Simulation summary

## bare Ru(0001) surface, reaction AlMe3 → C3H8Al* + H* (by C-H scission; AlMe3 = trimethylaluminium) at a full inhibitor layer of (dimethylamino)trimethylsilane (bound by SiMe3(NMe2) → SiC5H14N* + ½ H2; 1.9 per nm²), surface cell area 1.57 nm², p = 10 Pa
transition-state theory on r2SCAN+rVV10 results
remark: not checked against measurements; from a constrained structure, not a true saddle; the inhibitors move aside, over an unknown barrier; the top may be a constrained point on the way into the layer; with estimated vibrations
log10(ν / s⁻¹) of the reaction out of the adsorbed state at 250 °C: 14.7
log10[k(250 °C)/s⁻¹] for the adsorbed precursor state reacting: 6.7

## amorphous Si3N4 with 4.3 NH2 and 4.3 NH per nm², reaction [C2H3O2]* + Mo(NMe2)4 → NMe2* + [C2H3O2]Mo(NMe2)3 (Mo(NMe2)4 = tetrakis(dimethylamido)molybdenum) at a full inhibitor layer of acetic acid (bound by AcOH + NH2* → C2H3O2* + NH3; 4.3 per nm²), less one molecule per cell,, 1.16 nm² cell, gas at 10 Pa
transition-state theory on r2SCAN+rVV10 results
remark: not checked against measurements; an unconfirmed saddle; its edge-sharing tetrahedra may be unusually reactive; one patch of a glass that a learned potential made; the slab has a lower form; with estimated vibrations
log10(ν / s⁻¹) of the reaction out of the adsorbed state at 250 °C: 9.8
log10[k(250 °C)/s⁻¹] for the adsorbed precursor state reacting: -11.5

## TiN(100) (clean surface), reaction [C5H4N]* + Mo(NtBu)2(NMe2)2 → NMe2* + [C5H4N]Mo(NtBu)2(NMe2)* (Mo(NtBu)2(NMe2)2 = bis(tert-butylimido)bis(dimethylamido)molybdenum) at a full inhibitor layer of pyridine (bound by pyridine → C5H4N* + ½ H2; 4.5 per nm²), surface cell area 1.78 nm², p = 10 Pa
transition-state theory on r2SCAN+rVV10 results
remark: not checked against measurements; from a constrained structure, not a true saddle; with estimated vibrations
log10(ν / s⁻¹) of the reaction out of the adsorbed state at 250 °C: 8.6
log10[k(250 °C)/s⁻¹] for the adsorbed precursor state reacting: -40.6

## bare W(110) surface, reaction Mo(CO)6 → Mo(CO)6* (between the inhibitors) at a full inhibitor layer of 2,2,6,6-tetramethyl-3,5-heptanedione (enol) (bound by Hthd → C11H19O2* + ½ H2; 1.3 per nm²), surface cell area 1.48 nm², p = 10 Pa
transition-state theory on r2SCAN+rVV10 results
remark: not checked against measurements; from a constrained structure, not a true saddle; its electronic state is in doubt; the top may be a constrained point on the way into the layer; with estimated vibrations
log10(ν / s⁻¹) of the reaction out of the adsorbed state at 250 °C: 10.4
log10[k(250 °C)/s⁻¹] for the adsorbed precursor state reacting: 0.9

## a-SiO2 slab with 4.1 surface OH per nm², reaction O-H* + Hf(MeCp)2Me(OMe) → O-Hf(MeCp)2Me* + MeOH (Hf(MeCp)2Me(OMe) = methoxo(methyl)bis(methylcyclopentadienyl)hafnium) at a full inhibitor layer of acetic acid (bound by AcOH + OH* → C2H3O2* + H2O; 3.4 per nm²), less one molecule per cell,, surface cell area 1.45 nm², p = 10 Pa
transition-state theory on r2SCAN+rVV10 results
remark: not checked against measurements; one patch of a glass that a learned potential made; the slab has a lower form; with estimated vibrations
log10(ν / s⁻¹) of the reaction out of the adsorbed state at 250 °C: 10.9
log10[k(250 °C)/s⁻¹] for the adsorbed precursor state reacting: 1.9

## bare Mo(110) surface, reaction [C4H9O3P]H* + HfCl4 → [C4H9O3P]HfCl3* + HCl at a full inhibitor layer of butylphosphonic acid (bound by BuPO3H2 → PC4H10O3* + ½ H2; 5.9 per nm²), surface cell area 1.54 nm², p = 10 Pa
transition-state theory on r2SCAN+rVV10 results
remark: not checked against measurements; from a constrained structure, not a true saddle; with estimated vibrations
log10(ν / s⁻¹) of the reaction out of the adsorbed state at 250 °C: 12.5
log10[k(250 °C)/s⁻¹] for the adsorbed precursor state reacting: -30.8

## a-Al2O3 slab with 7.2 surface OH per nm², reaction MoOF4 → MoOF3* + F* at a full inhibitor layer of acetic acid (bound by AcOH + OH* → C2H3O2* + H2O; 5.4 per nm²), surface cell area 1.11 nm², p = 10 Pa
transition-state theory on r2SCAN+rVV10 results
remark: not checked against measurements; an unconfirmed saddle; one patch of a glass that a learned potential made; the reference layer relaxed to a lower form; the slab has a lower form; with estimated vibrations
log10(ν / s⁻¹) of the reaction out of the adsorbed state at 400 °C: 13.2

## bare Cu(111) surface, reaction HfCl4 → HfCl3* + Cl* at a full inhibitor layer of pyrrole (bound by pyrrole → C4H4N* + ½ H2; 4.0 per nm²), surface cell area 1.48 nm², p = 10 Pa
transition-state theory on r2SCAN+rVV10 results
remark: not checked against measurements; an unconfirmed saddle; the inhibitors move aside, over an unknown barrier; with estimated vibrations
log10(ν / s⁻¹) of the reaction out of the adsorbed state at 250 °C: 13.1
log10[k(250 °C)/s⁻¹] for the adsorbed precursor state reacting: 7.6

## amorphous HfO2 with 6.7 OH per nm², reaction Hf(NMe2)4 → HfC8H24N4(H)* (in which the surface's O-H bond parts, with what it took from the surface in brackets; Hf(NMe2)4 = tetrakis(dimethylamido)hafnium) at a full inhibitor layer of CF3COOH (bound by CF3COOH + OH* → C2O2F3* + H2O; 4.2 per nm²), 1.19 nm² cell, gas at 10 Pa
transition-state theory on r2SCAN+rVV10 results
remark: not checked against measurements; from a constrained structure, not a true saddle; one patch of a glass that a learned potential made; the true top may be higher; with estimated vibrations
log10(ν / s⁻¹) of the reaction out of the adsorbed state at 250 °C: 9.9

## Si0.5Ge0.5(100)-(2×1) with the dangling bond of each dimer atom saturated by one H, reaction SiH4 → SiH3* + H* (opening one of the surface's Si-Ge bonds), surface cell area 1.22 nm², p = 10 Pa
transition-state theory on r2SCAN+rVV10 results
remark: this method missed its lab check on sticking probabilities; one random arrangement of the alloy; with estimated vibrations
log10(ν / s⁻¹) of the reaction out of the adsorbed state at 250 °C: 12.2
log10[k(250 °C)/s⁻¹] for the adsorbed precursor state reacting: -7.7